| compound | space group | functional | total magnetic moment per atom [Bohr magnetons per atom] |
|---|---|---|---|
| trigonal BaI2 | P-3m1 | optB86b-vdW | 0.00 |
| monoclinic Ca7Ga16TeSe16S16 | P2 | r²SCANh | 0.00 |